First-principles data

Q: What does the RPA on a reaction (on r²SCAN's orbitals, with some energies from r²SCAN+rVV10) give for orthorhombic ZrSe₅ in Cmcm (remark: from its rivals)?
A: The RPA average voltage vs. Li down to 0.05 V is 1.71 V.